Task: estimate the r²SCAN result for Ti replacing Ge in α-quartz germanium dioxide (#152) (charge 0, atom: Ge with 4 O at 1.74 to 1.76 Å, 3.2 Å from the defect).
Answer: Bader charge of Ge (ground state) 2.52 e and change in the Bader charge of Ge (from the perfect crystal) 0.00 e